First-principles data

Calculations on HfNbSn in No. 107 with HSE06 yield a formation energy of -0.27 eV/atom.

With r2SCAN, we obtain for Ba10CaLa in No. 139 (-1% biaxial strain in the (100) plane) a density of states within about 0.4 eV of the Fermi level of 1.433 states/eV per atom, an energy relative to the unstrained cell of 0.815 meV/atom and a mean in-plane stress, positive in tension of -0.229 GPa.

Calculations on CdHg3TeSe3 in Cm with MS2 (remark: doubtful: it includes the strain energy of another functional's geometry) yield a formation energy of -0.25 eV/atom.

With r2SCAN+D3(BJ)-ATM, we obtain for SrCdO2 in No. 62 (on the lattice of SrZnO2) a lowest optical phonon at the zone centre (negative if imaginary) of 66.52 cm⁻¹, a mean electronic relative permittivity of 4.441 and a long-wavelength refractive index (mean over directions) of 2.107.

Calculations on chalcopyrite CuBSe2 (+3% uniaxial strain along [110]) with r2SCAN yield a volume of 17.1 Å³/atom.

Calculations on SnGe7C4 in No. 156 (+1% uniaxial strain along [11-20]) with MS-B86bl yield a density of states within about 0.4 eV of the Fermi level of 0.144 states/eV per atom.

Calculations on LaHgHfSb3 in No. 11 with MACE-MPA-0 (machine-learned potential) yield a shear modulus (Hill average) of 14.56 GPa, a Young's modulus (Hill average) of 40.01 GPa, a Poisson's ratio (Hill average) of 0.374, a longitudinal speed of sound in a polycrystal of 2.868 km/s, a transverse speed of sound in a polycrystal of 1.287 km/s and an elastic Debye temperature of 142.7 K.

Calculations on Li3AuSe2 in R-3c with MACE-MPA-0 (machine-learned potential) yield a shear modulus (Hill average) of 13.80 GPa, a Young's modulus (Hill average) of 36.16 GPa, an elastic constant C11 of 43.91 GPa, an elastic constant C12 of 21.04 GPa, an elastic constant C13 of 15.93 GPa and an elastic constant C33 of 108.9 GPa.

With rVV10, we obtain for AlSiTe3 in No. 12 a volume of 30.1 Å³/atom.

With HSE06, we obtain for Ga2SbAs in No. 8 a computed band gap of 0.46 eV. In experiments on GaAs0.5Sb0.5 (alloy, F-43m), the band gap is 0.81 eV.

With PBEsol, we obtain for Cr2MoVN4 in P3m1 (+2.4% biaxial strain in the (0001) plane, other dimensions held) a density of states within about 0.2 eV of the Fermi level of 0.577 states/eV per atom, an energy relative to the unstrained cell of 24.13 meV/atom and a mean in-plane stress, positive in tension of 17.89 GPa.

Calculations on GdVO4 in P4/nbm (-3% uniaxial strain along [110], other dimensions held) with r2SCAN yield a largest spin moment on one atom of 6.933 μB, an energy relative to the unstrained cell of 7.489 meV/atom and a uniaxial stress, positive in tension of -6.812 GPa.

With HLE17, we obtain for LiTaRuPb in No. 216 (remark: doubtful) a hole mass (harmonic mean over directions) of 0.753 m_e.

Calculations on ω-Ta with HSE06 yield a density of states within about 0.2 eV of the Fermi level of 0.785 states/eV per atom and a mean Fermi velocity of 5.399 10⁵ m/s.

Calculations on ZrV4W in No. 216 (at 3 GPa) with HISS yield a lowest optical phonon at the zone centre (negative if imaginary) of 165.2 cm⁻¹.

With PET-OMAD-S (machine-learned potential), we obtain for CuAl7 in No. 123 a volume of 15.4 Å³/atom.

Calculations on B19 TiPt in No. 51 (-1% biaxial strain in the (001) plane) with HSE06 (remark: without LO-TO splitting) yield a highest zone-center phonon frequency of 274 cm-1.

Calculations on TiIrPtNi in No. 47 with r2SCAN yield a formation energy of -0.75 eV/atom.

Calculations on BaSrCdP2 in No. 36 with PBE0 (remark: without LO-TO splitting) yield a highest zone-center phonon frequency of 262 cm-1.

With LDA, we obtain for Nb3Mo3NiAl in Pmm2 a computed band gap of 0.00 eV.

Calculations on MnCo3Ga4 in No. 123 with SCAN+rVV10 yield a volume of 12.0 Å³/atom.

With r2SCAN+rVV10, we obtain for ScPt5P in P4/mmm a formation energy of -0.91 eV/atom.

With PET-OMat-S (machine-learned potential), we obtain for alpha-Ti (+3% shear strain between [11-20] and [1-100]) an energy relative to the unstrained cell of 3.002 meV/atom and a shear stress of 1.502 GPa.

Calculations on Sr2ZnPAs in No. 11 with PBEsol yield a computed band gap of 0.44 eV.

With MACE-MPA-0+D3(BJ) (machine-learned potential), we obtain for BaSbO3 in No. 148 a volume of 15.6 Å³/atom.

With HSE06, we obtain for BaSnV2O8 in No. 164 a computed smallest direct gap of 5.097 eV.

Calculations on MoAl2Cu in No. 47 with r2SCAN yield a formation energy of -0.14 eV/atom.

Calculations on CdNbPd2 in P4/mmm with r2SCAN+rVV10 yield a computed band gap of 0.00 eV.

With r2SCAN+D3(BJ)-ATM, we obtain for RbGaH4 in F-43m (+1% biaxial strain in the (111) plane) an energy relative to the unstrained cell of 0.215 meV/atom and a mean in-plane stress, positive in tension of 0.196 GPa.

Calculations on LuHBr2 in No. 194 with PET-OMAD-S+D3(BJ) (machine-learned potential) yield an elastic constant C44 of 7.70 GPa and a Poisson's ratio (Hill average) of 0.250.

Calculations on Hf4Zr2TiCrN4 in Imm2 with PBEsol+SOC yield a net magnetic moment of 0.09 μB/atom.

Calculations on CuAl2Se3I in No. 8 (at 4 GPa) with PBEsol yield a computed band gap of 1.27 eV.